DFT-r2SCAN run on O in an interstitial site at the (101̄1) twin boundary of WC-structured TaN, 0.90 nm² per solute atom (remark: not checked against measurements) finished: minimum segregation energy over all sites, referenced to an interstitial site in bulk TaN (negative = attractive) = -3.23 eV